DFT results

When interstitial Si in 3C-SiC in F-43m (in its lowest form at each charge) is calculated with HSE06 (remark: the spin is unsure; not checked against measurements), the transition level ε(3+/2+) measured from the VBM is 1.84 eV, the d(E<sub>T</sub> − E<sub>V</sub>)/dp, +3/+2 level is -3 meV/GPa and the pressure coefficient of E<sub>C</sub> − ε(+3/+2) is 1 meV/GPa. We ran r²SCAN with HSE06 band edges on interstitial Zn in CuAu-ordered GaAlAs2 in P-4m2 (an ordered alloy) (remark: a further charge may be stable; a lower state may be missing) and found that its q<sub>max</sub> (stable charge states) is 2 e and its lower limit of the stable charge states is 0.00 e. When the reaction CCHCC* → CHC* + C2* on Al/Co-terminated CoAl(110) is calculated with RPBE//rev-vdW-DF2 (remark: not checked against measurements; the program warned about an electronic state), the Δ<sub>r</sub>E for separately adsorbed species is 0.64 eV. We ran harmonic transition-state theory on RPBE//rev-vdW-DF2 on the reaction SiCl* + H* → HCl* + Si* on Co/Si-terminated CoSi(100) precovered with 16.2 Si per nm² (slab area 1.17 × 10⁻¹⁴ cm² per cell) (remark: the surface itself rearranges; the layer rearranges into a lower form than its reference; an adsorbed state may be short-lived; the barrier may be far too high, as the path may not begin at the reactant's lowest pose; the layer is metastable) and found that its log₁₀(k<sub>1</sub>/s⁻¹), forward step, per site with θ = 1 for each adsorbed reactant, T = 200 °C is -11.4, its log₁₀(k<sub>1</sub>/s⁻¹), forward step, per site with θ = 1 for each adsorbed reactant, T = 300 °C is -7.1 and its log₁₀(k<sub>1</sub>/s⁻¹), forward step, per site with θ = 1 for each adsorbed reactant, T = 400 °C is -4.0. When polar orthorhombic (Pca21) HfO<sub>2</sub> with Mg on 3.12% of the cation sites and compensating vacancies on 1.56% of the O sites ((001) film, +3% epitaxial strain, one Hf<sub>31</sub>MgO<sub>63</sub> SQS supercell) is calculated with LDA (remark: not checked against measurements), the ⟨ε^S⟩, static relative permittivity is 24.3, the κ along the surface normal of the film (static, fixed strain) is 24.1, the mean high-frequency relative permittivity is 5.06, the static relative permittivity ε<sub>r</sub> along the long axis a at constant strain is 20.7, the strain-clamped static dielectric constant ε<sub>bb</sub> is 28.1 and the κ along the polar axis c (static, fixed strain) is 24.1. We ran LAK on r²SCAN geometries on an O atom (bonded to 1 In and 3 Zn; 3.33 Å from the defect) at an O vacancy (charge 0; the missing O was bonded to 1 Ga and 2 Zn; nearest metals Zn at 1.7 Å, Ga at 1.9 Å, Zn at 2.5 Å, Zn at 3.3 Å and Ga at 3.8 Å) in amorphous InGaZnO4 of low density (5.53 g/cm³) (remark: such values missed their lab check; a learned potential made the glass; it may ionize in a larger cell) and found that its oxygen-17 quadrupolar coupling C_Q is 1.82 MHz. When the reaction [C5H7O2]* + HfI4 → I* + [C5H7O2]HfI3* at a full inhibitor layer of acetylacetone (enol) (bound by Hacac → C5H7O2* + ½ H2; 2.7 per nm²) on bare W(110) surface (1.48 nm² surface unit cell, gas-phase pressure of 10 Pa) is calculated with transition-state theory on optB88-vdW//r²SCAN+rVV10 (remark: not checked against measurements; with estimated vibrations), the k<sub>B</sub> T² d ln k/dT for the reaction from the adsorbed state at 250 °C is 1.55 eV, the common logarithm of the forward reaction rate coefficient (per second, from the adsorbed state) at 250 °C is -2.8, the log10 of the rate constant of the reverse reaction in s⁻¹ at 250 °C is 1.0 and the base-10 logarithm of the per-site forward rate in s⁻¹ at 250 °C, assuming no reverse reaction is -11.2. When interstitial Mg (Mg<sub>i</sub>) in β-Si<sub>3</sub>N<sub>4</sub> (q = +2, defect density 1×10²⁰ cm⁻³, without phonon-carrier scattering, orientational average) is calculated with PBEsol (partly with r²SCAN force constants) + T-matrix and Boltzmann transport (remark: the same calculation in r2SCAN missed its lab check on dopants that give free carriers; the defect's scattering is probably a little low; this method makes the pure crystal's conductivity far too high; rough, as an atom is too loosely held to be harmonic), the lattice thermal conductivity κ<sub>L</sub> at 200 K is 176 W m⁻¹ K⁻¹, the lattice thermal conductivity κ<sub>L</sub> at 400 K is 85.9 W m⁻¹ K⁻¹ and the lattice thermal conductivity κ<sub>L</sub> at 600 K is 55.9 W m⁻¹ K⁻¹. We ran r²SCAN+rVV10 on polar orthorhombic (Pca21) ZrO2 (clamped to the polar phase's (111) plane at 0% biaxial strain, in its own lowest orientation) and found that its Bader charge of Zr (average) is 2.69 e and its Bader charge of O (average) is -1.35 e. When a near-interface Ga vacancy with 3 added H in an amorphous Al<sub>2</sub>O<sub>3</sub>/amorphous InGa<sub>3</sub>Zn<sub>2</sub>O<sub>8</sub> stack (at a depth of 2.2 Å in amorphous InGa<sub>3</sub>Zn<sub>2</sub>O<sub>8</sub> from interface 1) is calculated with HISS (remark: one site in one model; the defect moves or rebonds away from this site; not checked against measurements), the energy released on binding 3 free H atoms, for E<sub>F</sub> = E<sub>CBM</sub> of amorphous InGa<sub>3</sub>Zn<sub>2</sub>O<sub>8</sub> is 8.82 eV. We ran RPBE on substitutional P on Ni sites at the Σ3 (111)[1-10] STGB in CsCl-structured NiAl (with 1.76 solute atoms per square nanometre) (remark: not checked against measurements) and found that its segregation energy at the most favourable site relative to the corresponding bulk NiAl site, negative if bound is -1.26 eV. We ran r²SCAN ΔSCF on r²SCAN+rVV10 geometries on a C atom (in CH3; bonded to 3 H, and to Si of the surface) of reacted CH2 (turned into CH3 (with H from the slab, on Si)) on Si(100)-(2×1), with one H on each dimer atom (coverage 0.85 per nm²) (remark: not checked against measurements; other products may be lower) and found that its C 1s core-level shift with respect to C bound to 4 H atoms in gaseous CH<sub>4</sub> is -2.07 eV, its initial-state term of ΔE<sub>B</sub>(C 1s) relative to C attached to 4 H in CH<sub>4</sub> gas is 0.68 eV and its electronic relaxation part of the carbon 1s XPS shift, referenced to C attached to 4 H in CH<sub>4</sub> vapour is -2.75 eV.